Compound; Space group; Method; Remark; Result
monoclinic Rb2KCrO4; P21; r²SCAN+U; the crystal is unstable; energy cost of O2 loss 6.22 eV per molecule
orthorhombic LuMnSi2; Cmcm; DFT (r2SCAN); -; V/N 16.0 Å3/atom
monoclinic ThN2 (thorium dinitride); C2/c; DFT (r2SCAN); -; V/N 14.3 Å3/atom
chalcopyrite MgSiAs2; I-42d; DFT (r2SCAN); -; "ρ_calc 3.59 g cm⁻³; energy relative to the most stable decomposition products -21 meV per atom; cohesion energy 3.45 eV/atom"
monoclinic Au2TeS2; P2/c; r²SCAN+rVV10; -; "ρ_calc 7.94 g cm⁻³; cohesion energy 3.25 eV/atom"
orthorhombic MnO(OH) (manganese(III) oxyhydroxide); Pnma; r²SCAN+rVV10; -; theoretical direct gap Eg^dir 1.41 eV
orthorhombic Na2MnTe2; Ibam; r²SCAN+rVV10; -; "ρ_calc 4.12 g cm⁻³; energy relative to the most stable decomposition products -32 meV per atom; cohesion energy 3.08 eV/atom"
TlTe; P63/mmc; r²SCAN+rVV10; -; net magnetization 0.00 μB per atom